According to MS0, KClF in I4/mmm has a volume of 22.2 A^3/atom.

At the MACE-MPA-0 (machine-learned potential) level, CaSr2O2ClBr in I4mm shows a bulk modulus K of 50 GPa.

According to PET-OMat-S (machine-learned potential), ordered Ge0.625Si0.375 in Cm ((010) plane strained biaxially by -1%) has a lowest zone-center optical phonon frequency (negative if imaginary) of 67.87 cm^-1.

According to MACE-MPA-0 (machine-learned potential), Al2PtIr in Cmmm has an arithmetic mean of the Voigt and Reuss shear moduli of 81.84 GPa, a Hill Young's modulus E_H of 221.2 GPa, a Hill-averaged Poisson ratio of 0.351, an aggregate compressional wave velocity V_P of 5.264 km/s, an isotropic aggregate V_S of 2.521 km/s and a θ_D from the mean sound velocity of 348.3 K.

At the PBEsol level, moganite (SiO2) ((100) in-plane biaxial strain of +3%, no out-of-plane cell relaxation) shows a lowest zone-center optical phonon frequency (negative if imaginary) of 41.60 cm^-1, a relative permittivity ε_r (electronic contribution, averaged over directions) of 2.377 and a directionally averaged long-wavelength refractive index of 1.542. In experiments on unstrained SiO2 (amorphous, silica glass), the refractive index is 1.459 (fibre). In experiments on unstrained SiO2 (phase not stated), the electronic permittivity is 2.3 (from n squared).

At the MACE-MPA-0 (machine-learned potential) level, Zn2La3 in I4/mmm shows a formation energy from the elements of -0.26 eV atom⁻¹.

At the LDA level, Ga2Te3 in R-3m shows a volume of 25.5 A^3/atom.

At the PET-OMAD-S (machine-learned potential) level, LiNa2BN2 in I4/mmm (remark: without LO-TO splitting) shows a top zone-centre optical mode of 1674 cm^-1.

According to PBEsol, NiCuAg3 in Cm has a density of states within about 0.2 eV of the Fermi energy of 0.436 states/eV per atom.

According to PET-OMat-S (machine-learned potential), AlIrRuTa in Pmmm has a volume of 15.1 A^3/atom.

According to HSE06, Ca6MgCd3Ga2 in I4mm has a density of states within about 0.4 eV of the Fermi energy of 0.519 states/eV per atom.

At the WC level, L12 CuAu3 (sheared by +2.4% between the [110] and [001] axes) (remark: doubtful: the k-mesh, or the interpolation on it, may be too coarse) shows a density of states within about 0.2 eV of the Fermi energy of 0.313 states/eV per atom and a ⟨v_F⟩ of 8.506 10⁵ m/s.

At the PET-MAD-S 1.6+D3(BJ) (machine-learned potential) level, ordered Hg0.2Mg0.8S in I-4m2 shows a lowest zone-center optical phonon frequency (negative if imaginary) of 33.08 cm^-1.

At the PET-MAD-S 1.6 (machine-learned potential) level, Fr2Ag3Au3S4 in P-1 (remark: doubtful: it relaxed to a cell whose proportions differ from the given one's by over 8%) shows a formation energy from the elements of -0.54 eV atom⁻¹.

According to M08-SO, GaI in C2/m (remark: doubtful) has a calculated energy gap of 2.51 eV.

At the PBEsol level, ordered InP0.4Sb0.6 in I-4m2 shows a volume of 30.7 A^3/atom.

At the SevenNet-l3i5 (machine-learned potential) level, PtRh2Mo3 in P3m1 shows a lowest zone-center optical phonon frequency (negative if imaginary) of 42.01 cm^-1.

At the PBEsol level, AlV3C2 in P6_3/mmc shows a density of states within about 0.4 eV of the Fermi energy of 0.497 states/eV per atom, an arithmetic mean of the Voigt and Reuss shear moduli of 163.5 GPa, a Hill Young's modulus E_H of 390.2 GPa, an elastic constant C11 of 430.7 GPa, an elastic constant C12 of 90.10 GPa and an elastic constant C13 of 119.8 GPa.

According to PBEsol, Al2CO in R-3m (+3% biaxial strain in the (11-20) plane, other dimensions held) has a calculated smallest valence-to-conduction band gap at the same k-point of 0.267 eV.

According to PBEsol, HfNiBi in F-43m (-3% biaxial strain in the (110) plane) (remark: without LO-TO splitting) has a top zone-centre optical mode of 220 cm^-1.

According to PBEsol, TlHg2AgTe4 in I-42m (remark: without LO-TO splitting) has a top zone-centre optical mode of 145 cm^-1.

At the PBEsol level, Zn2Pd4Mg3 in P-3m1 (remark: without LO-TO splitting) shows a top zone-centre optical mode of 320 cm^-1.

According to PET-MAD-S 1.6 (machine-learned potential), RbLi2SbBr6 in R-3 has a formation energy from the elements of -1.50 eV atom⁻¹.

According to TASK, VTi2Si3 in Amm2 ((100) plane strained biaxially by -0.8%) has a density of states within about 0.2 eV of the Fermi energy of 0.474 states/eV per atom.

At the MACE-MPA-0 (machine-learned potential) level, gamma AlTi shows a lowest zone-center optical phonon frequency (negative if imaginary) of 267.6 cm^-1.

At the HSE06 level, cubic Laves phase Co2Ti (sheared by +5.4% between the [001] and [110] axes) (remark: without LO-TO splitting) shows a top zone-centre optical mode of 395 cm^-1.

At the PBEsol level, InGa3PAs3 in R3m (+3% uniaxial strain along [1-100], other dimensions held) shows a lowest zone-center optical phonon frequency (negative if imaginary) of 41.44 cm^-1.

According to SCAN, GaAs ([001] axis strained by +4.5%, remaining dimensions unchanged) has a ΔE vs. the undeformed cell of 17.06 meV/atom and a uniaxial stress (tension positive) of 5.080 GPa.

According to PBEsol, ZnLiNO4 in I-4 (remark: doubtful) has a directionally averaged hole effective mass (harmonic mean) of 3.345 m_0.

At the PET-OMat-S (machine-learned potential) level, Rh2W3Ta in Cmmm shows a formation energy from the elements of -0.10 eV atom⁻¹.

At the MACE-MPA-0 (machine-learned potential) level, Al2VHf3C2 in P3m1 shows a volume of 15.5 A^3/atom.

At the PBEsol level, Zn2AuCa in R3m shows a mean ρ_0 × λ over crystal directions of 10.74 10⁻¹⁶ Ω m², a basal-plane ρλ of 9.511 10⁻¹⁶ Ω m², a c-axis resistivity–mean free path product of 14.49 10⁻¹⁶ Ω m², a Hill-averaged Poisson ratio of 0.300, an aggregate compressional wave velocity V_P of 3.365 km/s and an isotropic aggregate V_S of 1.797 km/s.